compound, case, method, remark, result
H at the (11-22)[1-100] symmetric tilt grain boundary of hcp Ru, 1 solute atom per 0.95 nm², r2SCAN, not checked against measurements; the host has moments that may be an artifact, "surface binding energy of the solute relative to an interstitial site in bulk Ru, negative for binding, at the most stable site on either fracture surface -1.01 eV"
C at the coincidence interface of Ru(0001) with Ti-terminated TiN(111), "one solute atom per 1.01 nm², matched at 16:13 surface cells, rotated by 13.9°, TiN strained by 0.3% and 0.3%", r2SCAN, "not checked against measurements; an idealized interface, with no sites tried inside the TiN; the conductor would break within itself first", "free surface segregation energy, bulk Ru interstitial site → Ru fracture surface (negative when surface-bound) -1.76 eV"